With RPBE//rev-vdW-DF2, we obtain for the reaction Mo(N(CH3)2)4* → Mo(CH3NCH2)(N(CH3)2)3* + H* on Mo(110) precovered with 24.0 B per nm² (1.75 nm² cell) (remark: this method puts whole depositions too far uphill; the search may have missed a lower arrangement of the layer) a reaction energy relative to isolated adsorbed species, without coadsorbate interactions of -1.11 eV. Calculations on N2_ad → 2 N_ad on Ru(10-11) with r²SCAN+rVV10//rev-vdW-DF2 (remark: not checked against measurements) yield a reaction energy relative to isolated adsorbed species, without coadsorbate interactions of -1.56 eV. With optB88-vdW//rev-vdW-DF2, we obtain for the surface reaction BO_ad → B_ad + O_ad on the Ni termination of δ-Ni2Si(100) (unit cell with b < a < c) (remark: not checked against measurements) a reaction energy relative to isolated adsorbed species, without coadsorbate interactions of 1.41 eV. With optB88-vdW//rev-vdW-DF2, we obtain for CCHO(a) → CCO(a) + H(a) on the Ir(211) facet (remark: not checked against measurements) a reaction energy relative to isolated adsorbed species, without coadsorbate interactions of -0.16 eV. With r²SCAN+rVV10//rev-vdW-DF2, we obtain for the dissociation step *CH3C(C)C → *CH3CC + *C on the (111) facet of Rh (remark: not checked against measurements; the slab's lower magnetic state isn't used) a reaction energy relative to isolated adsorbed species, without coadsorbate interactions of -0.09 eV. With r²SCAN+rVV10, we obtain for the reaction [C4H9S]* + ZrCl4 → Cl* + [C4H9S]ZrCl3* at a full inhibitor layer of butanethiol (bound by BuSH → C4H9S* + ½ H2; 5.6 per nm²), less one molecule per cell, on bare TiN(100) (1.78 nm² cell) (remark: not checked against measurements; in the adsorbed product the ligand only bridges to the surface; other bonds change too; the reference layer relaxed to a lower form) a reaction energy from the separated reactants to the adsorbed products of -1.15 eV. With r²SCAN+rVV10, we obtain for the reaction Hf(NO3)4 → HfN3O10* + O* + NO* (in which further bonds part too) on bare tungsten(110) (in-plane cell area 1.13 nm²) (remark: not checked against measurements; other bonds change too) a reaction energy from the separated reactants to the adsorbed products of -11.21 eV. With r²SCAN+rVV10, we obtain for the reaction O-Hf(C5H5)(NMe2)2* + OH → O-Hf(C5H5)(NMe2)(NMeCH2)* + H2O (hydrogen abstraction by a radical; following O-H* + HfCp(NMe2)3 → O-Hf(C5H5)(NMe2)2* + HNMe2; the grafted Hf is bonded to one O of the surface) on α-cristobalite SiO2(101) with 4.9 single silanols per nm² (1.63 nm² cell) (remark: not checked against measurements) a ΔE_rxn from the separated reactants to the separated products of -1.24 eV and a reaction energy from separated reactants to separated products, best site found of -1.30 eV. With RPBE//rev-vdW-DF2, we obtain for H2_ad → 2 H_ad on Co(0001) (remark: not checked against measurements) a reaction energy relative to isolated adsorbed species, without coadsorbate interactions of -0.78 eV. With ωB97M-V//r²SCAN+rVV10, we obtain for the reaction SiMe2(tBu)(NMe2) → SiMe2(tBu)* + NMe2* (with further changes of bonds; SiMe2(tBu)(NMe2) = (tert-butyl)(dimethylamino)dimethylsilane) on a-HfO2 (6.7 OH/nm²) (in-plane cell area 1.19 nm²) (remark: not checked against measurements; one patch of a glass that a learned potential made; other bonds change too) a reaction energy from the separated reactants to the adsorbed products of -2.42 eV. Calculations on the surface reaction CuCl(ads) → Cu(ads) + Cl(ads) on Cu(111) with rev-vdW-DF2 (remark: this method puts whole depositions too far uphill) yield a reaction energy relative to isolated adsorbed species, without coadsorbate interactions of 0.05 eV. With HSE06-D3(BJ)//r²SCAN+rVV10, we obtain for the reaction Ga(CH3)3(g) → Ga(CH3)2* + CH3* (dissociative adsorption; Ga(CH3)2 goes to the As atom and CH3 to the Al atom) at two bonded surface atoms (bare Al and bare As) on clean AlAs(110) (1.36 nm² cell) (remark: not checked against measurements) an energy of reaction, from isolated reactants to product of -1.90 eV. Calculations on the elementary step CH3CCH3* → CH3CCH2* + H* at the Ni/Si-terminated (111) surface of NiSi with optB88-vdW//rev-vdW-DF2 (remark: not checked against measurements) yield a reaction energy relative to isolated adsorbed species, without coadsorbate interactions of -0.98 eV. With RPBE//rev-vdW-DF2, we obtain for the reaction CCC* → C2* + C* on Ru/Si-terminated CsCl-type RuSi(110) (remark: not checked against measurements) a reaction energy relative to isolated adsorbed species, without coadsorbate interactions of 0.36 eV. With r²SCAN+rVV10//rev-vdW-DF2, we obtain for the reaction CH2C(C)CH2* → CH2C(C)CH* + H* on Al-terminated RuAl(100) precovered with 1.9 tmm per nm² (1.07 nm² cell, tmm: trimethylenemethane) (remark: not checked against measurements) a reaction energy relative to isolated adsorbed species, without coadsorbate interactions of 1.59 eV. With optB88-vdW//rev-vdW-DF2, we obtain for the reaction CHNH2* → CHNH* + H* on Mo/N-terminated β-Mo2N(001) (remark: not checked against measurements) a reaction energy relative to isolated adsorbed species, without coadsorbate interactions of -0.57 eV.